DFT results

Ru monomer on a monolayer of Zn strained pseudomorphically to Cu(100) by transition-state theory on r2SCAN+rVV10 (remark: not checked against measurements; a lower site may have been missed; the adatom is metastable, as it's lower once it enters or rearranges the surface; the adatom is partly embedded, or the surface buckles under it; probably depends on the cell's size; functionals disagree on its spin; the added element's arrangement is assumed; the prefactor is assumed, and may be tenfold off) => rate per path of exchange with a surface atom (25 °C) 270 s⁻¹, rate per path of exchange with a surface atom (100 °C) 29000 s⁻¹, rate per path of exchange with a surface atom (250 °C) 6.1e+06 s⁻¹, rate per path of exchange with a surface atom (400 °C) 1.2e+08 s⁻¹